Pt3Rb2S4 (space group No. 69) by r2SCAN -> shear modulus 10 GPa, Young's modulus 28 GPa
YLaO2Te (space group No. 107) by r2SCAN -> volume 20.8 Å³/atom
GaInCuAgTe4 (space group No. 82) by r2SCAN+rVV10 -> formation energy -0.32 eV/atom
YMnCo4 (space group F-43m) by PBEsol -> phonon-limited resistivity at 300 K along the best direction 20.90 μΩ cm, mean spin polarisation of a current that phonons alone scatter 76 %, size of the mean spin polarisation of a current that phonons alone scatter 76 %, largest spin polarisation along any direction of a current that phonons alone scatter 76 %
TlAuS (space group Cmcm) by r2SCAN -> volume 27.4 Å³/atom
CaFe2O4-type Dy2BaO4 by r2SCAN -> volume 15.6 Å³/atom
MoNbO2F6 (space group No. 5) by r2SCAN+U+rVV10 -> magnetic moment 0.00 μB/atom
CuTi3Zr2LuTe2 (space group No. 38) by r2SCAN+rVV10 -> volume 19.8 Å³/atom
CaCs2Te2 (space group No. 36) by r2SCAN+rVV10 -> bulk modulus 16 GPa
Ga2GeS (space group No. 122) by HSE06 -> magnetic moment 0.00 μB/atom
Cu3Au-type InMg3 by r2SCAN -> width of the hyperbolic range of photon energy 0.00 eV, chroma C* 3, lightness L* 92, redness a* 3, yellowness b* -1, least plasma energy over polarisations 7.81 eV
Hg3Sr3Sb4 (space group No. 220), temperature: 300 by PBEsol -> lattice thermal conductivity in its best direction at 300 K by the Boltzmann equation in PBEsol 0.69 W/(m K), mean lattice thermal conductivity with one isotope of each element at 300 K by the Boltzmann equation in PBEsol 0.69 W/(m K), share of the heat-carrying phonons' scattering that is by four-phonon collisions at 300 K by the Boltzmann equation in PBEsol 11.3 %, free path beyond which half of the heat is carried at 300 K by the Boltzmann equation in PBEsol 28.9 nm, lattice thermal conductivity along a at 300 K by the Boltzmann equation in PBEsol 0.69 W/(m K), lattice thermal conductivity along b at 300 K by the Boltzmann equation in PBEsol 0.69 W/(m K)
praseodymium oxysulphide (Pr2O2S) (space group No. 164) by r2SCAN+rVV10 -> density 6.03 g/cm³, energy above competing phases -127 meV/atom [experimental value: density 6.16 g/cm³ (hexagonal)]
ordered Bi2Se2.5S0.5 (space group No. 12) by r2SCAN+rVV10 -> bulk modulus 34 GPa
BaCu2SnTe4 (space group Ama2), temperature: 300, bands: hse06, carriers: holes, doping: 19 by AMSET without the carriers' screening of phonons (r2SCAN's bands fitted to HSE06's, with spin-orbit coupling) -> Seebeck coefficient with 10¹⁹ holes per cm³ at 300 K by AMSET 263 μV/K, peak power factor with holes at 300 K by AMSET 10.3 μW/(cm K²), peak power factor with holes at 300 K by AMSET along the best axis 12.6 μW/(cm K²), ratio of the best axis's peak power factor with holes at 300 K by AMSET to the worst axis's at that doping 1.4, peak figure of merit with holes at 300 K for an assumed lattice 0.22
YTlTe4 (space group No. 140) by r2SCAN -> magnetic moment 0.00 μB/atom